crystal; space group; theory; volume-specific absorption cross-section σ_abs/V of a small sphere in H₂O (400–700 nm) [μm²/μm³]; volume-specific absorption cross-section σ_abs/V of a small sphere in H₂O (700–1350 nm) [μm²/μm³]
Ir5RhB4; C2/m; r2SCAN meta-GGA; 17; 5.4